DFT results

tetragonal CaCu7O8 in P42/m / r2SCAN+U / shear modulus G: 49 GPa / Young's modulus of elasticity: 134 GPa
monoclinic ordered Zr0.5Ti0.5O2 in C2 / DFT (r2SCAN) / magnetization M: 0.00 μB/atom